Calculated properties

Compound  Symmetry  System  Theory  Remark  Result
CuFeSeTe  Pmm2  -  rev-vdW-DF2  -  density 6.429 g/cm³; mean distance to the nearest neighbour 2.459 Å; lattice constant a 3.792 Å; lattice constant b 3.808 Å; lattice constant c 5.831 Å; mean distance from the Cu site to its 8 nearest neighbours 2.596 Å
Rb3Cl2Br  P-6m2, #187  -  MACE-MPA-0 (machine-learned potential)  -  volume 38.7 Å³ per atom
GaAlO3  R32, #155  +0.5% isotropic strain within the (0001) plane  DFT-LDA  -  energy relative to the unstrained cell 0.762 meV/atom; mean in-plane stress, positive in tension 2.705 GPa
ordered Hf0.5Ti0.5Br4  P2, #3  -  PBE+D3(BJ)  -  density 4.673 g/cm³; mean distance to the nearest neighbour 2.483 Å; lattice constant a 6.397 Å; lattice constant b 7.695 Å; lattice constant c 6.567 Å; β of the conventional cell 107.9 °
TiTaSi4  F222  -2% biaxial strain in the (010) plane  r2SCAN meta-GGA  -  longest distance from Si to its first shell of neighbours 3.231 Å; strain normal to the (010) plane 0.639 %
CsMgF3  Pm-3m  +3% uniaxial strain along [111]  DFT (PBE)  -  hole mass (harmonic mean over directions) 1.436 m_e; energy relative to the unstrained cell 4.624 meV/atom; uniaxial stress, positive in tension 3.157 GPa
Pb3SnTe4  P4/mmm, #123  -  DFT (PBE)  -  volume 34.8 Å³ per atom
MnZnTe2  R3m, #160  -  MACE-MPA-0 (machine-learned potential)  not the ground state  volume 31.4 Å³ per atom